Simulation summary

[transition-state theory on r2SCAN+rVV10 (no better than guessing on published processes)] TiN(100) (bare) versus OH-terminated a-SiO2 at 4.1 per nm², initial uptake of MoOCl4 after the inhibitor pyridine (100 Pa; a layer with a one-molecule gap in each cell wherever it stays), precursor at 10 Pa (remark: this method missed its lab check on sticking probabilities; first steps on ideal surfaces, not a film's selectivity; one patch of a glass that a learned potential made; the limits are for a further step that takes 1 s or no time; the slab has a lower form; this approach missed its lab check on selectivity; uptake on TiN(100) may be too high): lower limit of lg(r_TiN(100)/r_SiO2) at 550 °C = -0.1, upper bound on log10(r_TiN(100)/r_SiO2) at 550 °C = 2.3